First-principles data

| compound | functional | remark | adatom adsorption energy E_ads (gas-phase atom as zero, negative if bound) [eV] |
|---|---|---|---|
| single Mo atom adsorbed on W(100) | RPBE | the same calculation in r2SCAN+rVV10 missed its lab check on metal adatoms | -5.781 |
| single Ir adatom on Cu(100) with both in-plane lattice constants reduced by 3% | GGA-PBEsol | the same calculation in r2SCAN+rVV10 missed its lab check on metal adatoms | -5.660 |
| single Ru adatom on Ru(0001) with 1/4 ML of adsorbed O | r2SCAN+rVV10 | this method missed its lab check on metal adatoms; the adatom is metastable, as it's lower once it enters or rearranges the surface; the slab's magnetism may be an artefact; the added element's arrangement is assumed | -4.401 |
| a single Mo adatom on diamond(111), with one H on each top C atom | rev-vdW-DF2 | the same calculation in r2SCAN+rVV10 missed its lab check on metal adatoms; the adatom is metastable, as it's lower once it enters or rearranges the surface; it has partly or wholly broken a bond of the surface | -0.618 |
| single Cu atom adsorbed on Ta(110) | RPBE | the same calculation in r2SCAN+rVV10 missed its lab check on metal adatoms | -3.279 |
| single Si adatom on θ-TaN(0001), with a full layer of NH in the places of the next N | RPBE | not checked against measurements; an idealized termination | -3.936 |
| isolated Co adatom on Co(0001) with 0.25 ML of Ti substituted into the surface layer | r2SCAN+rVV10 | this method missed its lab check on metal adatoms; the added element's arrangement is assumed | -4.503 |
| single Nb adatom on a 1-ML pseudomorphic Nb film on Mo(110) | RPBE | the same calculation in r2SCAN+rVV10 missed its lab check on metal adatoms; the added element's arrangement is assumed | -4.733 |
| individual F atom on an uncovered GaN(10-10) substrate | HSE06+D3(BJ)//r2SCAN+rVV10 | not checked against measurements | -3.735 |
| single Co atom adsorbed on Pd(111) | RPBE | the same calculation in r2SCAN+rVV10 missed its lab check on metal adatoms; the slab's magnetism may be an artefact | -3.050 |
| single Mo atom adsorbed on Ir(111) | GGA-PBEsol | the same calculation in r2SCAN+rVV10 missed its lab check on metal adatoms | -5.839 |
| single Al adatom on monolayer MoS2 | GGA-PBEsol | the same calculation in r2SCAN+rVV10 missed its lab check on metal adatoms | -1.668 |
| single Si atom adsorbed on the bare (001) surface of W2N in the tetragonal β-Mo2N structure | rev-vdW-DF2 | not checked against measurements; the surface is metastable, as it has a lower form | -5.857 |
| single Co atom adsorbed on Rh(111) | r2SCAN+rVV10 | this method missed its lab check on metal adatoms; the slab's magnetism may be an artefact | -3.816 |
| single Pt adatom on Pt(110)-(1×2), with missing rows | r2SCAN+rVV10 | this method missed its lab check on metal adatoms; the program warned about an electronic state; the slab's magnetism may be an artefact | -5.687 |
| single Au atom adsorbed on Ti(0001) | r2SCAN+rVV10 | this method missed its lab check on metal adatoms | -4.433 |
| a single O adatom on bare TiN(100) | RPBE | not checked against measurements; the program warned about an electronic state | -5.817 |
| single Ce atom adsorbed on Ag(111) | r2SCAN+rVV10 | this method missed its lab check on metal adatoms | -3.467 |
| individual copper atom adsorbed on Si(111) whose outermost atoms are each terminated by one fluorine atom | rev-vdW-DF2 | the same calculation in r2SCAN+rVV10 missed its lab check on metal adatoms; the adatom is metastable, as it's lower once it enters or rearranges the surface; an idealized termination | -1.537 |